Computed values

C49 HfSi2 was studied in DFT (PBE), where its DOS within ~0.2 eV of EF equals 0.250 states/eV per atom. chalcopyrite BeSiN2 (110) (10.1 Å slab) was studied in RPBE, where its electron affinity χ equals 3.5 eV. Ga6SbBi5 in #25 was studied in r2SCAN meta-GGA, where its DOS within ~0.4 eV of EF equals 0.071 states/eV per atom. Within revPBE, CrTaC2 in #174 is found to have a calculated bandgap of 0.0 eV. Within DFT (PBEsol), LaYSc2O6 (010) in #8 (5.1 Å slab) (remark: doubtful: it includes the strain energy of another functional's geometry) is found to have a surface formation energy of 1.4 J/m². Within DFT (PBEsol), K4Na4AsPCl2 in Pm is found to have a Hill-averaged shear modulus GH of 6.99 GPa, a Young's modulus (Voigt–Reuss–Hill average) of 18.07 GPa, a highest Γ-point phonon frequency of the simulation cell of 234.1 1/cm, an enthalpy of mixing ΔH_mix from the Pmn21 end members K2Na2PCl and K2Na2AsCl of 0.474 meV/atom, a νH of 0.293 and a longitudinal sound velocity vl (polycrystalline) of 3.417 km/s. A neutral C interstitial (C_i) in MnS in #166 (28-atom simulation cell, Mn-rich chemical potentials) was studied in DFT (PBE), where its formation enthalpy equals 3.2 eV. LaIn3 (111) in #221 (10.8 Å slab) was studied in revPBE, where its DOS within ~0.2 eV of EF equals 0.514 states/eV per atom.